Simulation summary

the study of adsorption in HSE06 (starting from r²SCAN's structures) run on Ir3Si [Cmcm], (112) surface finished: ΔE_H* (HSE06) = -0.762 eV
the study of adsorption in HSE06 (starting from r²SCAN's structures) run on Al₃BC₃ [P6₃/mmc, #194], (10-10)-oriented surface finished: ΔE_H* (HSE06) = -0.03 eV
the study of adsorption in HSE06 (starting from r²SCAN's structures) run on Th₂Al₂C₃ [Pnnm, #58], (031)-oriented surface (remark: at this coverage) finished: ΔE_H* (HSE06) = -0.39 eV
the study of adsorption in HSE06 (starting from r²SCAN's structures) run on Hf₇N₈ [P-1, #2], (212)-oriented surface finished: ΔE_H* (HSE06) = -0.41 eV